Simulation summary

HSE06 on r²SCAN geometries run on C2/m β-Ga2O3 with 4.17% Ta-for-Ga substitution (1.6×10²¹ dopants per cm³), ordered neutral dopants, site CN = 6 (O neighbors), undoped-host lattice (r2SCAN), w/o SOC (remark: not checked against measurements) finished: scattering potential of the dopant for conduction electrons (product of cell volume and r.m.s. matrix element, wave vector change 0.67 Å⁻¹, 1.21 eV from the band edge) = 19 eV Å³
r2SCAN meta-GGA run on InGaZnO4 (R3m) with Sn on 6.25% of the In sites (7.7×10²⁰ cm⁻³), crystal with Ga and Zn in separate layers, periodic array of neutral dopants, at the undoped r2SCAN lattice, no spin-orbit coupling (remark: not checked against measurements) finished: scattering potential of the dopant for conduction electrons (product of cell volume and r.m.s. matrix element, wave vector change 0.60 Å⁻¹, 1.09 eV from the band edge) = 46 eV Å³
r2SCAN meta-GGA run on ZnO (P63mc) with Sr on 2.78% of the Zn sites (1.2×10²¹ cm⁻³), periodic array of neutral dopants, at the undoped r2SCAN lattice, no spin-orbit coupling (remark: not checked against measurements) finished: scattering potential of the dopant for conduction electrons (product of cell volume and r.m.s. matrix element, wave vector change 0.60 Å⁻¹, 1.05 eV from the band edge) = 53 eV Å³
LAK on r²SCAN geometries run on Te-doped GaAs (F-43m, 6.9×10²⁰ cm⁻³, 3.12% of As sites substituted), neutral dopants arranged periodically, fixed undoped r2SCAN cell, without spin-orbit interaction (remark: not checked against measurements) finished: scattering potential of the dopant for conduction electrons (product of cell volume and r.m.s. matrix element, wave vector change 0.96 Å⁻¹, 0.42 eV from the band edge) = 30 eV Å³
TASK on r²SCAN geometries run on Ge (Fd-3m) with Pb on 1.56% of the Ge sites (6.8×10²⁰ cm⁻³), periodic array of neutral dopants, at the undoped r2SCAN lattice, no spin-orbit coupling, conduction band edge taken at L (remark: not checked against measurements) finished: scattering potential of the dopant for conduction electrons (product of cell volume and r.m.s. matrix element, wave vector change 0.96 Å⁻¹, 0.02 eV from the band edge) = 38 eV Å³
LAK on r²SCAN geometries run on c-Si (Fd-3m) at a substitutional Sn doping level of 9.2×10²⁰ cm⁻³ (atomic fraction 1.85%), neutral dopants arranged periodically, fixed undoped r2SCAN cell, without spin-orbit interaction (remark: not checked against measurements) finished: scattering potential of the dopant for conduction electrons (product of cell volume and r.m.s. matrix element, wave vector change 1.09 Å⁻¹, 0.14 eV from the band edge) = 8 eV Å³
LAK on r²SCAN geometries run on c-Ge (Fd-3m) at a substitutional Sn doping level of 3.4×10²⁰ cm⁻³ (atomic fraction 0.781%), neutral dopants in a periodic supercell, undoped r2SCAN lattice parameters, without SOC, CBM taken at L (remark: not checked against measurements) finished: scattering potential of the dopant for conduction electrons (product of cell volume and r.m.s. matrix element, wave vector change 0.96 Å⁻¹, 0.02 eV from the band edge) = 51 eV Å³
r2SCAN meta-GGA run on Te-doped InP (F-43m, 3.1×10²⁰ cm⁻³, 1.56% of P sites substituted), regular array of uncharged dopant atoms, r2SCAN+rVV10-optimized cell of the undoped host, spin-orbit effects omitted (remark: not checked against measurements) finished: scattering potential of the dopant for conduction electrons (product of cell volume and r.m.s. matrix element, wave vector change 0.93 Å⁻¹, 0.88 eV from the band edge) = 39 eV Å³
LAK on r²SCAN geometries run on Sb-doped SiGe (F-43m, 8.7×10²⁰ cm⁻³, 3.7% of Si sites substituted), ordered alloy, neutral dopants in a periodic supercell, undoped r2SCAN lattice parameters, without SOC (remark: not checked against measurements) finished: scattering potential of the dopant for conduction electrons (product of cell volume and r.m.s. matrix element, wave vector change 1.07 Å⁻¹, 0.12 eV from the band edge) = 29 eV Å³
LAK on r²SCAN geometries run on In2O3:Zr (Ia-3, [Zr] = 9.5×10²⁰ cm⁻³, 3.12% of In sites), charge-neutral periodic doping, site bonded to 6 oxygen atoms, cell fixed to the undoped r2SCAN lattice, dopant site symmetry 2, no spin-orbit interaction (remark: not checked against measurements; another form is close in energy, and other methods may prefer it) finished: scattering potential of the dopant for conduction electrons (product of cell volume and r.m.s. matrix element, wave vector change 0.62 Å⁻¹, 1.21 eV from the band edge) = 40 eV Å³
LAK on r²SCAN geometries run on c-Si (Fd-3m) at a substitutional As doping level of 2.3×10²⁰ cm⁻³ (atomic fraction 0.463%), neutral dopants arranged periodically, fixed undoped r2SCAN cell, without spin-orbit interaction (remark: not checked against measurements) finished: scattering potential of the dopant for conduction electrons (product of cell volume and r.m.s. matrix element, wave vector change 0.39 Å⁻¹, 0.00 eV from the band edge) = 48 eV Å³
HSE06 on r²SCAN geometries run on ZnO (P63mc) with Sc on 6.25% of the Zn sites (2.6×10²¹ cm⁻³), periodic array of neutral dopants, at the undoped r2SCAN lattice, no spin-orbit coupling (remark: not checked against measurements) finished: scattering potential of the dopant for conduction electrons (product of cell volume and r.m.s. matrix element, wave vector change 0.60 Å⁻¹, 1.05 eV from the band edge) = 14 eV Å³